DFT results

PBE predicts that TiZrSi2(100) surface (Pmn21, #31) (5.5 Å film) (remark: doubtful: it includes the strain energy of another functional's geometry) has a surface formation energy of 1.8 J/m². PBEsol predicts that AlGaNP (Pmc21, #26) (remark: doubtful) has an average high-frequency dielectric constant of 8.427 and a directionally averaged long-wavelength refractive index of 2.903. optB88-vdW gives Pt2GeSi (Pmn21, #31) a DOS within ~0.2 eV of E_F of 0.250 states/eV per atom. PBE+D3(BJ) gives a neutral tungsten monovacancy (VW) (site 1 of 2) in MoW3Se8 (P-6m2, #187) (36-atom cell) an average displacement of first-nearest-neighbor atoms away from the defect site of -0.041 Å and a greatest distance moved by any host atom of 0.049 Å. PBEsol gives a neutral B vacancy in cristobalite-type BPO4 (I-4) (30-atom cell) an average displacement of first-nearest-neighbor atoms away from the defect site of 0.064 Å and a greatest distance moved by any host atom of 0.223 Å. PBE predicts that Ga2SbBi(11-20) surface (R3m, #160) (6.7 Å film) (remark: doubtful) has a DOS within ~0.2 eV of E_F of 0.090 states/eV per atom. LDA gives Sb2BiBrI2(100) surface (P21, #4) (8.7 Å film) (remark: doubtful: it includes the strain energy of another functional's geometry) a surface formation energy of 0.2 J/m². PBE gives a (110)-oriented film of Al2CuIr (about 8 Å thick, with Ti for the outermost Al) a net magnetic moment μ of 0.0 Bohr magnetons per atom. As measured, W (Im-3m) has a mean surface energy of 2.9 J/m² (crystal-vapor). r2SCAN gives body-centered cubic W(111) surface (4.6 Å film) a surface formation energy of 3.8 J/m². PBE+D3(BJ) predicts that a neutral W vacancy in NbWS3Te (P3m1) (24-atom cell, from the pure elements) has a ΔE_f of 6.0 eV. r²SCANh predicts that a neutral P vacancy (site 2 of 3) in B2NP (Cm) (36-atom cell) has a calculated widest DOS gap near the Fermi level E_F of 1.171 eV, a calculated HOMO-LUMO energy gap ΔE_HL of 1.171 eV, a total magnetization of the cell of 1 μB and a maximum site-projected spin moment of 0.332 μB. r2SCAN gives lanthanum replacing barium (LaBa) in NaCl-type BaS (12.5% La) a cell parameter a of 6.336 Å, an average distance from the dopant site to its 6 nearest neighbors of 3.016 Å and a lattice volume change on a per-atom basis of -3.962 %. optB88-vdW predicts that a sheet of 1T-HfS2 (P-3m1) (1 layer) (remark: doubtful: it includes the strain energy of another functional's geometry) has an E_f of -1.7 eV/atom. HSE06 gives CuAgCl2(11-20) surface (P3m1, #156) (7.9 Å film) an ionization energy of 6.6 eV. PBE predicts that a neutral nitrogen monovacancy (VN) (site 2 of 6) in AlGaN2 (Cm, #8) (24-atom cell) (remark: doubtful) has a total magnetization of the cell of 0.291 μB and a maximum site-projected spin moment of 0.080 μB. PBE+D3(BJ) gives Nb2LiNaBr12 (Pc, #7) a calculated smallest direct gap of 1.455 eV.